First-principles data

Calculations on Mo₂Ru₃Ni₃ (P-6m2, No. 187) with r²SCAN+rVV10 (remark: doubtful: it includes the strain energy of another functional's geometry) yield an E_form of 0.0 eV per atom.